product complex for the gas-phase ligand-exchange reaction WH3F3 + BH3 → WH4F2 + BH2F, multiplicity: singlet
functional: ωB97X-D3(BJ)
r_B–F (bond formed during the reaction): 1.35 angstrom
Mayer bond order of the B–F bond formed in the reaction: 1.12

transition state for gas-phase ligand exchange between ReF6 and BCl3 to give ReClF5 and BCl2F, doublet path, step 2 of 2
functional: ωB97X-D3(BJ)
r_B–F (bond formed during the reaction): 1.43 angstrom
Mayer bond order of the B–F bond formed in the reaction: 0.84